bare Ir(111), surface Ir atom (bonded to H and 9 Ir; 0.1 Å above the adsorbate-free surface's top heavy atom) beside the adsorbed product of the step H2O → OH* + H* (H2O dissociates at a bond to H), coverage 0.98 per nm² | PBEsol ΔSCF on r²SCAN+rVV10 geometries (remark: the product may have lower forms) | Ir 4f7/2 core-electron binding energy (CEBE) from EF on a scale anchored to one measured line 60.53 eV | Ir 4f7/2 chemical shift referenced to the substrate's own Ir 4f7/2 line -0.28 eV